{"formula": "LiLa2RuO6", "sg": "P21/c", "case": "neutral La vacancy, 40-atom cell, from the pure elements", "xc": "MACE-MPA-0 (machine-learned potential)", "remark": "not the ground state", "formation energy [eV]": 9.66}
{"formula": "Sb6STe8", "sg": "Cm", "case": "neutral Te vacancy (site 5 of 5), 30-atom cell, from the pure elements", "xc": "r2SCAN+D3(BJ)", "formation energy [eV]": 1.54}
{"formula": "trigonal Ba2H3I", "sg": "P-3m1, trigonal", "case": "neutral F interstitial defect (F_i), 24-atom cell, from the pure elements", "xc": "WC", "remark": "doubtful: it includes the strain energy of another functional's geometry", "formation energy [eV]": -2.71}
{"formula": "tetragonal CuPdBaSb2", "sg": "P4/nmm, tetragonal", "case": "neutral C interstitial defect (C_i), 30-atom cell, from the pure elements", "xc": "SevenNet-l3i5 (machine-learned potential)", "formation energy [eV]": 2.74}